Task: estimate the HSE06 result for LiZnPO4·H2O in Pna21.
Answer: theoretical band gap 6.2 eV

Task: estimate the HSE06 result for Ca4ZrN4 in P-1.
Answer: theoretical band gap 2.2 eV

Task: estimate the HSE06 result for BaAl2Te2Se2 in Cccm.
Answer: theoretical band gap 2.9 eV

Q: What does r²SCAN give for CeRhGe in Pnma?
A: The theoretical band gap is 0.0 eV.

Task: estimate the PBEsol result for YCo4B in P6/mmm.
Answer: theoretical band gap 0.0 eV

Q: What does HSE06 give for Li2CeAs2 in P-3m1?
A: The theoretical band gap is 1.2 eV.

Q: What does HSE06 give for Ag2ZnGeTe4 in I-4?
A: The theoretical band gap is 0.9 eV.

Q: What does r²SCAN give for Ir2Pb3 in R-3c?
A: The theoretical band gap is 0.0 eV.

Task: estimate the r2SCAN+U result for YMnFeO5 in Pbam.
Answer: theoretical band gap 1.4 eV

Task: estimate the PBEsol result for Co3Al2Si in P4/mmm.
Answer: theoretical band gap 0.0 eV

Q: What does r2SCAN+rVV10 give for antiperovskite Yb3SnO in Pm-3m?
A: The theoretical band gap is 0.0 eV.

Q: What does DD-r2SCANH with spin-orbit coupling give for Ag2MgSiSe4 in I-42m?
A: The theoretical band gap is 2.2 eV.

Q: What does HSE06 give for SrFeSbO5 in C2/c?
A: The theoretical band gap is 4.0 eV.

Task: estimate the HSE06 result for YTa3O9 in P21/m.
Answer: theoretical band gap 4.9 eV

Q: What does HSE06 give for Sr2OsH6 in Fm-3m?
A: The theoretical band gap is 3.7 eV.

Task: estimate the HSE06 result for ordered AgGaTe0.5S1.5 in C2.
Answer: theoretical band gap 1.9 eV